Simulation summary

V2Pt3Zn in P4/mmm / MS0 / calculated band gap: 0.00 eV
RbHS in P21/m, +0.75% biaxial strain in the (010) plane / PBEsol (remark: without LO-TO splitting) / maximum zone-center phonon frequency (no LO-TO splitting): 2562 cm⁻¹
VWCN in R-3m / SevenNet-l3i5 (machine-learned potential) / minimum optical phonon frequency ω_min at the Γ point (imaginary modes negative): -217.4 cm⁻¹
Sc2InN3 in P-3m1, (0001)-plane biaxial strain: -3.6% / r2SCAN / cell volume per atom: 11.2 A^3/atom